Crystal & Symmetry & System & Functional & Remark & Bulk modulus [GPa] \\
\hline
Ca2PbI6 & P-31m & - & vdW-DF3-opt2 & - & 14 \\
CrFe2Al & F-43m & - & SevenNet-0 (machine-learned potential) & - & 129 \\
CaZnBiSb & I4/mmm & on the lattice of SrZnBiSb & r2SCAN & - & 30 \\
tetragonal WMoNb$_{2}$Se$_{10}$ & #115 & - & PET-OMAD-S (machine-learned potential) & - & 44 \\
orthorhombic ordered Al$_{0.25}$Ga$_{0.75}$N & #25 & - & r2SCAN & - & 199 \\
tetragonal CoMn$_{4}$Nb$_{5}$ & #123 & - & PET-OMat-S (machine-learned potential) & - & 197 \\
Cs2YBiS4 & P2/m & - & PET-OMAD-S (machine-learned potential) & - & 41 \\
trigonal Al$_{5}$GaAs$_{4}$Sb$_{2}$ & #156 & - & MACE-MPA-0 (machine-learned potential) & - & 67 \\
cubic NbSb & #198 & - & PBEsol & - & 150 \\
monoclinic Ca$_{6}$SiGe$_{5}$ & #5 & - & SevenNet-l3i5 (machine-learned potential) & - & 43 \\
tetragonal Cu$_{3}$HfZr$_{2}$ & #123 & - & PBEsol & - & 134 \\
Mo2SSe3 & P3m1 & - & r²SCAN+D3(BJ) & - & 54 \\
Hf2MnFeIr2Al2 & P-4m2 & - & PET-OMat-S (machine-learned potential) & - & 189 \\
cubic PdTa$_{7}$ & #200 & - & r2SCAN & - & 212 \\
orthorhombic PbK$_{2}$I$_{4}$ & #74 & - & r2SCAN & - & 16 \\
cubic RuMn$_{7}$ & #229 & - & MACE-MPA-0 (machine-learned potential) & - & 86 \\
PbPdPt2O6 & Cmmm & - & PBEsol & - & 195 \\
tetragonal Bi$_{5}$SnBa$_{2}$ & #107 & on the lattice of Ba2AlBi5 & r2SCAN & - & 38 \\
AuCu3-type Pd$_{3}$Lu & - & - & PBEsol & - & 158 \\
cubic TiSb & #198 & - & PET-OMat-S (machine-learned potential) & - & 107 \\
orthorhombic PtTaSi & #63 & - & PET-OMat-S (machine-learned potential) & - & 209 \\
monoclinic Cu$_{2}$Al$_{2}$IrCo & #12 & - & MACE-MPA-0 (machine-learned potential) & - & 159 \\
rhombohedral TaTe$_{2}$ & #160 & at 6 GPa & BEEF-vdW & - & 68 \\
monoclinic Hf$_{2}$Se$_{3}$ & #12 & - & r2SCAN & - & 75 \\
tetragonal SnCuNi$_{2}$ & #123 & - & PBEsol & - & 173 \\
monoclinic CBr$_{2}$OS & #14 & - & SevenNet-l3i5+D3(BJ) (machine-learned potential) & doubtful: it relaxed to a cell whose proportions differ from the given one's by over 8% & 4 \\
monoclinic Hg$_{3}$Cd$_{3}$SSe$_{5}$ & #8 & - & Stillinger-Weber (force field) & - & 54 \\
PbTa7O9 & P4/mmm & - & PBEsol & - & 234 \\
orthorhombic NaSe & #64 & - & r2SCAN & doubtful: it relaxed to a cell whose proportions differ from the given one's by over 8% & 20 \\
C4H14I2CoN2O6 & P21/c & - & PBEsol & - & 11 \\
trigonal Ga$_{2}$Mn$_{2}$Se$_{5}$ & #164 & - & rVV10 & not the ground state & 38 \\
orthorhombic CuPtCo$_{2}$ & #47 & - & PET-OMat-S (machine-learned potential) & - & 184 \\